With r2SCAN+rVV10, we obtain for a freestanding (100)-oriented rutile SnO2 (P42/mnm) film 10 cation layers thick (bare surfaces) (remark: not checked against measurements) an average bond length of 2-fold coordinated surface O of 2.00 Å, a mean Bader charge of 2-coordinate oxygen at the surface of -1.16 e, an average bond length of 3-fold coordinated surface O of 2.10 Å and a mean Bader charge of 3-coordinate oxygen at the surface of -1.27 e.

With r2SCAN+rVV10, we obtain for a free-standing Hf0.5Zr0.5O2 slab (parent phase: polar orthorhombic Pca21, orientation: (111), cation layers: 8) (bare faces, alternately stacked Hf and Zr planes, polar direction parallel to c) (remark: not checked against measurements) a ⟨M–O⟩ bond length of 2-coordinated O at the negative polar (P⁻) termination of 1.99 Å, an average Bader charge of O bonded to 2 cations at the negative polar face of -1.25 e, a ⟨M–O⟩ bond length of 3-coordinated O at the negative polar (P⁻) termination of 2.14 Å, an average Bader charge of O bonded to 3 cations at the negative polar face of -1.34 e, a ⟨M–O⟩ bond length of 4-coordinated O at the negative polar (P⁻) termination of 2.20 Å and an average Bader charge of O bonded to 4 cations at the negative polar face of -1.33 e.